First-principles data

At the HISS level, a neutral selenium antisite on the tin site in ordered Sn0.5Ge0.5S0.5Se1.5 (C2/m) (24 atoms per supercell) shows a theoretical maximum bandgap in the neighbourhood of the Fermi energy of 0.810 eV and a theoretical E_LUMO − E_HOMO of 0.810 eV.

At the PBEsol level, a bismuth-on-manganese substitution in SnCo2Mn (Fm-3m) (substituted fraction x = 1/8) shows a DOS within ~0.4 eV of EF of 0.442 states/eV per atom, a spin polarisation of the electronic states near the Fermi level of 34.48 %, a M_tot per cell of 38.07 μ_B and a highest spin magnetic moment among all atomic sites of 3.295 μ_B.

According to PET-OMAD-S (machine-learned potential), AlTaY (P4/nmm) has an E_f of -0.2 eV/atom.

According to PBEsol, a silver-on-rhodium substitution in Pd13Rh2 (P-1) (substituted fraction x = 1/4) has a cell length a of 4.739 Å, a lattice constant b of 6.129 Å, a c lattice constant of 8.208 Å, a mean distance between the dopant and its 12 nearest neighbours of 2.751 Å and a change in average atomic volume of 0.673 %.